First-principles data

We ran HSE06 hybrid DFT on Li2MgCdSb2 [I-42d] and found that its calculated band gap E$_g$ is 1.6 eV.